Formula	Theory	Remark	Result
single Mg adatom on freestanding graphene with a four-atom hole (one C and its three neighbours) passivated by one H per rim atom (6 rim atoms)	RPBE on r2SCAN+rVV10 geometries	not checked against measurements; assumes that the spin changes freely	permeation barrier across the sheet, referenced to the landing site 0.85 eV
one Au atom on free-standing graphene with a single C vacancy, at 2% biaxial tension	HSE06+rVV10 on r2SCAN+rVV10 geometries	not checked against measurements; leaving the opening costs more	permeation barrier across the sheet, referenced to the landing site 1.88 eV
isolated Ti atom on substrate-free 1T-TiS<sub>2</sub> single layer with a cross-layer S vacancy pair on nearest-neighbour top and bottom sites	rev-vdW-DF2 on r2SCAN+rVV10 geometries	not checked against measurements; the empty opening is metastable; a trap on the path costs more to leave	permeation barrier across the sheet, referenced to the landing site 0.62 eV
one ruthenium atom on free-standing monolayer 1H-WSe<sub>2</sub> with one tungsten vacancy	rev-vdW-DF2 on r2SCAN+rVV10 geometries	not checked against measurements; the saddle is unconfirmed; a trap on the path costs more to leave; from below, a trap on the path costs more to leave; leaving the opening costs more	through-layer migration barrier for an atom landing on the upper face, relative to its landing site 0.34 eV; penetration barrier from below, relative to the landing site 0.34 eV
lone calcium atom on a free-standing one-layer 1H-MoS<sub>2</sub> membrane with a top-side S vacancy dimer	rev-vdW-DF2 on r2SCAN+rVV10 geometries	not checked against measurements	through-layer migration barrier for an atom landing on the upper face, relative to its landing site 5.99 eV; penetration barrier from below, relative to the landing site 5.24 eV
one zirconium atom on an unsupported 1H-phase TaS<sub>2</sub> monolayer with one sulfur vacancy on the upper side	rev-vdW-DF2	not checked against measurements	through-layer migration barrier for an atom landing on the upper face, relative to its landing site 2.31 eV; penetration barrier from below, relative to the landing site 2.16 eV
one Sc atom on free-standing monolayer h-BN with a six-atom hole (one ring) whose 6 rim atoms each carry one H	r2SCAN+rVV10	not checked against measurements	permeation barrier across the sheet, referenced to the landing site 0.55 eV
one V atom on free-standing pristine monolayer 1H-WS2	r2SCAN+rVV10	not checked against measurements; assumes that the spin changes freely	permeation barrier across the sheet, referenced to the landing site 3.14 eV